Calculated properties

HSE06 hybrid DFT run on MnLiS2 (Pnnm) finished: calculated minimum vertical gap between the valence and conduction bands = 1.92 eV
r2SCAN meta-GGA run on Sc4Mg3Hf (P4/mmm) finished: total DOS at the Fermi energy calculated with SOC = 0.82 per eV per atom, binding energy per atom relative to free atoms (SOC included) = 3.42 eV/atom
r2SCAN meta-GGA run on YRh5Sn2 (Immm) finished: average volume of yttrium atoms by Bader partitioning = 14.5 Å³, average volume of rhodium atoms by Bader partitioning = 18.8 Å³, average volume of tin atoms by Bader partitioning = 18.1 Å³
r2SCAN meta-GGA run on KCsC4N6 (C2/c) finished: density of states effective mass for electrons = 0.70 m_e, conduction band effective density of states Nc at room temperature = 1.5e+19 cm^-3, ΔE to next CB = 0.45 eV, hole DOS mass mdh = 19 m_e, effective density of states at the valence band edge at room temperature = 2.1e+21 cm^-3, ΔE(VB1–VB2) = 0.00 eV
r2SCAN meta-GGA run on TiEuF6 (Fm-3m) finished: calculated bandgap energy = 0.18 eV
r2SCAN+rVV10 shifted to the HSE06 gap run on C12H20N10O6Zn (P-1) finished: direct optical absorption onset E_onset at 1 μm⁻¹ = 4.65 eV, calculated absorption threshold measured from the band-gap energy = 0.03 eV, direct optical absorption onset E_onset at 10 μm⁻¹ = 4.96 eV, 589 nm absorption coefficient due to k-conserving transitions = 0.00 per μm, ideal PCE at 0.5 μm absorber thickness (direct transitions only) = 0.0 %
r2SCAN meta-GGA run on Sn3Pd4Sr2Si (P-4m2) finished: Sr 4d projected DOS at the Fermi level (states/eV per Sr atom) = 0.43, Pd 4d projected DOS at the Fermi level (states/eV per Pd atom) = 0.25, Sn 5s projected DOS at the Fermi level (states/eV per Sn atom) = 0.053, Sn 5p projected DOS at the Fermi level (states/eV per Sn atom) = 0.55, Si 3p projected DOS at the Fermi level (states/eV per Si atom) = 0.44
r2SCAN meta-GGA run on GaCu2LaSr2O7 (Ima2) finished: largest sphere-integrated spin magnetic moment = 0.51 μB, mean spin splitting ⟨ΔEs⟩ of the filled bands (topmost 1 eV) = 0.004 eV, mean spin-splitting energy over the first 1 eV of the unoccupied bands = 0.002 eV, energy difference E_non-AM − EAM between the most stable non-altermagnetic and altermagnetic orders = 0.0 meV per magnetic atom
r2SCAN meta-GGA run on Ru3NbZr2 (Cmmm) finished: Vzz at the Zr nucleus = -0.77 ×10²¹ V/m², η of the EFG at Zr = 0.54, size of the Zr NMR quadrupolar coupling CQ = 3.29 MHz, highest-frequency Zr NQR line = 0.940 MHz, Vzz at the Nb nucleus = 0.73 ×10²¹ V/m², η of the EFG at Nb = 0.27
r2SCAN+rVV10 run on C24H24FeN6O2S2 (P-1) finished: Bader partial charge averaged over N sites = -1.37 e, Bader partial charge averaged over H sites = 0.12 e, Bader partial charge averaged over Fe sites = 1.54 e, Bader partial charge averaged over C sites = 0.25 e, Bader partial charge averaged over O sites = -1.22 e, Bader partial charge averaged over S sites = 0.20 e
r2SCAN meta-GGA run on Ga4CuIrSc2 (Amm2) finished: number of 4s electrons per gallium atom in filled states = 1.1, DOS-weighted average of E − EF over occupied Ga 4s states = -6.97 eV, number of 4p electrons per gallium atom in filled states = 2.4, DOS-weighted average of E − EF over occupied Ga 4p states = -3.38 eV
r2SCAN meta-GGA run on Ga3ZnHf2 (Cmmm) finished: formation enthalpy = -0.47 eV/atom
HSE06 hybrid DFT run on Mn4LiK11O16 (I-42m) finished: calculated bandgap energy = 3.78 eV
r2SCAN meta-GGA run on Co4B3 (C2/c) finished: net magnetization = 0.00 μ_B/atom
r2SCAN meta-GGA run on RuY3B7 (Cmcm) finished: R at λ = 450 nm = 41 %, R at λ = 550 nm = 41 %, R at λ = 633 nm = 41 %, R at λ = 650 nm = 41 %
r2SCAN+rVV10 run on GaInMgSe4 (I-4) finished: compression modulus = 36 GPa
HSE06 hybrid DFT run on FeLi8O6 (P-1) finished: size of the largest magnetic moment inside any iron atomic sphere = 3.36 μB, size of the largest magnetic moment inside any oxygen atomic sphere = 0.12 μB
r2SCAN+rVV10 shifted to the HSE06 gap run on C15H7BBr4F2N2 (C2/c) finished: static index of refraction (electronic only) = 2.02, ion-clamped dielectric constant = 4.08, real refractive index (589 nm) = 2.59, birefringence Δn at long wavelengths = 0.684, birefringence value (Δn) at λ = 589 nm = 1.823, direct optical absorption onset E_onset at 1 μm⁻¹ = 2.22 eV
r2SCAN meta-GGA run on IrVGe (P-6m2) finished: (ρλ)_max (worst transport axis) = 24.0 ×10⁻¹⁶ Ω m²
r2SCAN meta-GGA run on Al2Ir2NiCoV2 (P-4m2) finished: elastic constant C11 = 373 GPa, elastic constant C12 = 93.7 GPa, elastic constant C13 = 212 GPa, elastic constant C33 = 241 GPa, elastic constant C44 = 146 GPa, elastic constant C66 = 36.6 GPa
r2SCAN meta-GGA run on ErCuAl (P-62m) finished: interband ε2 at 0.5 eV = 47, interband ε2 at 0.75 eV = 37, interband ε2 at 1 eV = 30, interband ε2 at 1.25 eV = 24, interband ε2 at 1.5 eV = 24, interband ε2 at 2 eV = 18
r2SCAN+U+rVV10 run on Tl2MnPdBr6 (C2/m) finished: modulus of the Mn atomic spin moment with SO coupling = 4.47 μB
r2SCAN meta-GGA run on NpTmO4 (R-3m) finished: minimum neptunium–oxygen bond distance d_min = 2.12 Å, minimum thulium–oxygen bond distance d_min = 2.28 Å
r2SCAN meta-GGA run on Nb6NiRu5 (C2/m) finished: (ρλ)_max (worst transport axis) = 19.7 ×10⁻¹⁶ Ω m²